Simulation summary

Task: estimate the LAK result for Mo5Ge3 [I4/mcm, No. 140] (r2SCAN structure).
Answer: product ρλ of resistivity and mean free path (constant mean free path, along a) 18.5 ×10⁻¹⁶ Ω m², product ρλ of resistivity and mean free path (constant mean free path, along c) 14.1 ×10⁻¹⁶ Ω m² and product ρλ of resistivity and mean free path (constant mean free path, from the conductivity's mean over directions) 16.8 ×10⁻¹⁶ Ω m²

Q: What does r²SCAN give for La3Ge3Cl2 [C2/m, No. 12] (r2SCAN structure, axes b < c < a) (remark: without dispersion, so weakly bound layers or chains may lie too far apart)?
A: The product ρλ of resistivity and mean free path (constant mean free path, from the conductivity's mean over directions) is 52.3 ×10⁻¹⁶ Ω m².

Q: What does r²SCAN + spin-orbit coupling give for shandite-type Pd3Tl2S2 (r2SCAN structure)?
A: The product ρλ of resistivity and mean free path (constant mean free path, along a) is 28.6 ×10⁻¹⁶ Ω m², the product ρλ of resistivity and mean free path (constant mean free path, along c) is 27.0 ×10⁻¹⁶ Ω m² and the product ρλ of resistivity and mean free path (constant mean free path, from the conductivity's mean over directions) is 28.0 ×10⁻¹⁶ Ω m².

Q: What does r²SCAN + spin-orbit coupling give for SrCuP [P63/mmc, No. 194] (r2SCAN structure) (remark: its Fermi surface is small, so slight doping could change this greatly; it has a gap, or nearly one, in some functional, so may be no metal)?
A: The product ρλ of resistivity and mean free path (constant mean free path, along a) is 263 ×10⁻¹⁶ Ω m², the product ρλ of resistivity and mean free path (constant mean free path, along c) is 878 ×10⁻¹⁶ Ω m² and the product ρλ of resistivity and mean free path (constant mean free path, from the conductivity's mean over directions) is 343 ×10⁻¹⁶ Ω m².

Q: What does HSE give for ZrIr [Cmcm, No. 63] (remark: not checked against measurements)?
A: The product ρλ of resistivity and mean free path (constant mean free path, along a) is 9.92 ×10⁻¹⁶ Ω m², the product ρλ of resistivity and mean free path (constant mean free path, along b) is 59.6 ×10⁻¹⁶ Ω m², the product ρλ of resistivity and mean free path (constant mean free path, along c) is 22.3 ×10⁻¹⁶ Ω m² and the product ρλ of resistivity and mean free path (constant mean free path, averaged over directions) is 18.5 ×10⁻¹⁶ Ω m².

Task: estimate the HSE result for SrHg [Pm-3m, No. 221] (r2SCAN structure).
Answer: product ρλ of resistivity and mean free path (constant mean free path) 13.5 ×10⁻¹⁶ Ω m²

Task: estimate the LAK result for K2Mg5Sn3 [I4/mmm, No. 139] (r2SCAN structure).
Answer: product ρλ of resistivity and mean free path (constant mean free path, along a) 35.9 ×10⁻¹⁶ Ω m², product ρλ of resistivity and mean free path (constant mean free path, along c) 701 ×10⁻¹⁶ Ω m² and product ρλ of resistivity and mean free path (constant mean free path, from the conductivity's mean over directions) 52.5 ×10⁻¹⁶ Ω m²

Q: What does r²SCAN + spin-orbit coupling give for Mg2Ni3Si [R-3m, No. 166] (remark: not checked against measurements)?
A: The product ρλ of resistivity and mean free path (constant mean free path, along a) is 28.2 ×10⁻¹⁶ Ω m², the product ρλ of resistivity and mean free path (constant mean free path, along c) is 9.08 ×10⁻¹⁶ Ω m² and the product ρλ of resistivity and mean free path (constant mean free path, averaged over directions) is 16.6 ×10⁻¹⁶ Ω m².

Q: What does LAK give for YPdAl [Pnma, No. 62] (r2SCAN structure, axes b < a < c)?
A: The product ρλ of resistivity and mean free path (constant mean free path, along a) is 18.7 ×10⁻¹⁶ Ω m², the product ρλ of resistivity and mean free path (constant mean free path, along b) is 16.8 ×10⁻¹⁶ Ω m², the product ρλ of resistivity and mean free path (constant mean free path, along c) is 25.9 ×10⁻¹⁶ Ω m² and the product ρλ of resistivity and mean free path (constant mean free path, from the conductivity's mean over directions) is 19.8 ×10⁻¹⁶ Ω m².

Task: estimate the HSE result for antifluorite Rh2As (r2SCAN structure).
Answer: product ρλ of resistivity and mean free path (constant mean free path) 10.4 ×10⁻¹⁶ Ω m²

Task: estimate the LAK result for Hf3Cu4Ge2 [P-62m] (r2SCAN structure).
Answer: product ρλ of resistivity and mean free path (constant mean free path, along a) 28.1 ×10⁻¹⁶ Ω m², product ρλ of resistivity and mean free path (constant mean free path, along c) 28.4 ×10⁻¹⁶ Ω m² and product ρλ of resistivity and mean free path (constant mean free path, from the conductivity's mean over directions) 28.2 ×10⁻¹⁶ Ω m²

Q: What does GGA-PBEsol give for titanium tin carbide MAX phase [P63/mmc, No. 194] (remark: not checked against measurements)?
A: The product ρλ of resistivity and mean free path (constant mean free path, along a) is 10.6 ×10⁻¹⁶ Ω m², the product ρλ of resistivity and mean free path (constant mean free path, along c) is 25.6 ×10⁻¹⁶ Ω m² and the product ρλ of resistivity and mean free path (constant mean free path, averaged over directions) is 13.2 ×10⁻¹⁶ Ω m².

Task: estimate the GGA-PBEsol result for Pt3Ge [I4/mcm, No. 140] (r2SCAN structure) (remark: the lattice has imaginary phonons at 295 K in one or more functionals).
Answer: product ρλ of resistivity and mean free path (constant mean free path, along a) 51.8 ×10⁻¹⁶ Ω m², product ρλ of resistivity and mean free path (constant mean free path, along c) 60.4 ×10⁻¹⁶ Ω m² and product ρλ of resistivity and mean free path (constant mean free path, from the conductivity's mean over directions) 54.4 ×10⁻¹⁶ Ω m²

Q: What does GGA-PBEsol give for Zr9Pt11 [I4/m, No. 87] (r2SCAN structure)?
A: The product ρλ of resistivity and mean free path (constant mean free path, along a) is 24.4 ×10⁻¹⁶ Ω m², the product ρλ of resistivity and mean free path (constant mean free path, along c) is 18.6 ×10⁻¹⁶ Ω m² and the product ρλ of resistivity and mean free path (constant mean free path, from the conductivity's mean over directions) is 22.1 ×10⁻¹⁶ Ω m².

Q: What does HSE give for Pt5Al3 [Pbam, No. 55] (r2SCAN structure, axes c < a < b)?
A: The product ρλ of resistivity and mean free path (constant mean free path, along a) is 24.7 ×10⁻¹⁶ Ω m², the product ρλ of resistivity and mean free path (constant mean free path, along b) is 14.4 ×10⁻¹⁶ Ω m², the product ρλ of resistivity and mean free path (constant mean free path, along c) is 23.2 ×10⁻¹⁶ Ω m² and the product ρλ of resistivity and mean free path (constant mean free path, from the conductivity's mean over directions) is 19.6 ×10⁻¹⁶ Ω m².

Task: estimate the LAK result for Mo2GaC MAX phase [P63/mmc] (r2SCAN structure).
Answer: product ρλ of resistivity and mean free path (constant mean free path, along a) 7.81 ×10⁻¹⁶ Ω m², product ρλ of resistivity and mean free path (constant mean free path, along c) 17.8 ×10⁻¹⁶ Ω m² and product ρλ of resistivity and mean free path (constant mean free path, from the conductivity's mean over directions) 9.61 ×10⁻¹⁶ Ω m²

Q: What does GGA-PBEsol give for BaAg5 [P6/mmm] (r2SCAN structure)?
A: The product ρλ of resistivity and mean free path (constant mean free path, along a) is 20.1 ×10⁻¹⁶ Ω m², the product ρλ of resistivity and mean free path (constant mean free path, along c) is 9.25 ×10⁻¹⁶ Ω m² and the product ρλ of resistivity and mean free path (constant mean free path, from the conductivity's mean over directions) is 14.5 ×10⁻¹⁶ Ω m².

Q: What does r²SCAN give for Zr5AgIn3 [P63/mcm] (r2SCAN structure)?
A: The product ρλ of resistivity and mean free path (constant mean free path, along a) is 30.9 ×10⁻¹⁶ Ω m², the product ρλ of resistivity and mean free path (constant mean free path, along c) is 9.81 ×10⁻¹⁶ Ω m² and the product ρλ of resistivity and mean free path (constant mean free path, from the conductivity's mean over directions) is 18.0 ×10⁻¹⁶ Ω m².

Task: estimate the HSE result for YRu3B2 [P6/mmm, No. 191] (r2SCAN structure).
Answer: product ρλ of resistivity and mean free path (constant mean free path, along a) 12.8 ×10⁻¹⁶ Ω m², product ρλ of resistivity and mean free path (constant mean free path, along c) 7.74 ×10⁻¹⁶ Ω m² and product ρλ of resistivity and mean free path (constant mean free path, from the conductivity's mean over directions) 10.5 ×10⁻¹⁶ Ω m²

Q: What does LAK give for RbAu3Ga2 [Pnma, No. 62] (r2SCAN structure, axes b < c < a)?
A: The product ρλ of resistivity and mean free path (constant mean free path, along a) is 35.8 ×10⁻¹⁶ Ω m², the product ρλ of resistivity and mean free path (constant mean free path, along b) is 19.5 ×10⁻¹⁶ Ω m², the product ρλ of resistivity and mean free path (constant mean free path, along c) is 60.5 ×10⁻¹⁶ Ω m² and the product ρλ of resistivity and mean free path (constant mean free path, from the conductivity's mean over directions) is 31.3 ×10⁻¹⁶ Ω m².

Task: estimate the HSE result for bcc calcium metal (r2SCAN structure) (remark: the lattice has imaginary phonons at 295 K in one or more functionals).
Answer: product ρλ of resistivity and mean free path (constant mean free path) 10.4 ×10⁻¹⁶ Ω m²

Task: estimate the r²SCAN result for NiAs-type nickel bismuthide [P63/mmc, No. 194] (r2SCAN structure).
Answer: product ρλ of resistivity and mean free path (constant mean free path, along a) 8.44 ×10⁻¹⁶ Ω m², product ρλ of resistivity and mean free path (constant mean free path, along c) 10.6 ×10⁻¹⁶ Ω m² and product ρλ of resistivity and mean free path (constant mean free path, from the conductivity's mean over directions) 9.05 ×10⁻¹⁶ Ω m²

Q: What does HSE give for Hf2Hg [I4/mmm, No. 139] (r2SCAN structure) (remark: the lattice has imaginary phonons at 295 K in one or more functionals)?
A: The product ρλ of resistivity and mean free path (constant mean free path, along a) is 13.0 ×10⁻¹⁶ Ω m², the product ρλ of resistivity and mean free path (constant mean free path, along c) is 41.5 ×10⁻¹⁶ Ω m² and the product ρλ of resistivity and mean free path (constant mean free path, from the conductivity's mean over directions) is 16.8 ×10⁻¹⁶ Ω m².

Q: What does HSE give for YTe2 [P4/nmm, No. 129] (r2SCAN structure) (remark: without dispersion, so weakly bound layers or chains may lie too far apart)?
A: The product ρλ of resistivity and mean free path (constant mean free path, along a) is 18.3 ×10⁻¹⁶ Ω m², the product ρλ of resistivity and mean free path (constant mean free path, along c) is 13400 ×10⁻¹⁶ Ω m² and the product ρλ of resistivity and mean free path (constant mean free path, from the conductivity's mean over directions) is 27.4 ×10⁻¹⁶ Ω m².